{"formula": "tetragonal Sr2ZnO3", "sg": "P42/mcm", "xc": "r2SCAN", "E_form [eV per atom]": -2.19}